o-hafnium oxide (Pca2_1), pair made of a strontium atom occupying a hafnium lattice site and an aluminum atom occupying a hafnium lattice site
functional: hybrid DFT (HSE06)
remark: shallow levels aren't counted
lowest stable charge: -3 e

monoclinic ZrO2 (P21/c), F on O's site next to Sr on Zr's site
functional: hybrid DFT (HSE06)
remark: shallow levels aren't counted
lowest stable charge: -1 e

alpha-quartz SiO2 (P3221), C on O's site next to interstitial Li
functional: hybrid DFT (HSE06)
remark: shallow levels aren't counted
lowest stable charge: -1 e